DFT results

With r2SCAN with HSE06 band edges, we obtain for Se_B in YBO2Se (Cmc21) a zero phonon line (hole capture at charge -3) of 1.84 eV, a relaxation energy (hole capture at charge -3) of 0.84 eV, a mean phonon energy (hole capture at charge -3) of 16 meV, a lower bound on the Huang Rhys factor (hole capture at charge -3) of 53.6, a classical barrier to nonradiative capture (hole capture at charge -3) of 0.30 eV and an emission peak if radiative (hole capture at charge -3) of 1.00 eV.
Calculations on interstitial H in AgZn2AlSe4 (I-42m) with HSE yield a transition level above valence band (+1/-1) of 1.59 eV and a transition level below conduction band (+1/-1) of 0.62 eV.
Calculations on V_Pr in Pr4Ga2O9 (P21/c) (site 4e at 0.17 0.62 0.57) with HSE (remark: further charges may be stable; 4f levels left out) yield a transition level above valence band (+2/+1) of 1.21 eV, a transition level below conduction band (+2/+1) of 3.94 eV, a transition level above valence band (+1/0) of 1.50 eV, a transition level below conduction band (+1/0) of 3.66 eV, a transition level above valence band (0/-3) of 1.82 eV and a transition level below conduction band (0/-3) of 3.33 eV.
Calculations on V_Ca in scheelite-type CaSeO4 with r2SCAN with HSE06 band edges (remark: further charges may be stable) yield a unpaired electrons (charge +1) of 1, a unpaired electrons (charge -1) of 1 and a unpaired electrons (charge -2) of 0.00.